Simulation summary

Compound, Space group, Functional, Result
ScPt7Ge2, I4/mmm, DFT-r2SCAN, formation enthalpy -0.73 eV/atom
Rb2TlCu2Cl6, P-1, r²SCAN+rVV10, minimum copper–chlorine bond distance d_min 2.17 Å; minimum thallium–chlorine bond distance d_min 3.02 Å; minimum rubidium–chlorine bond distance d_min 3.19 Å
SrZn2In2, I4/mmm, DFT-r2SCAN, "unscreened Drude ħω_p 6.20 eV; minimum principal-axis bare plasma energy ħω_p,min 5.81 eV; lowest volume plasmon energy Ep 11.28 eV; plasmonic quality factor −ε1/ε2 at 633 nm 0.45; fraction of incident sunlight absorbed by an opaque specimen 36 %; luminous transmittance of a 10 nm thick film 26 %"
Ba6Ca2RuIr3O18, Cm, DFT-r2SCAN, hydrostatic bulk modulus 98.0 GPa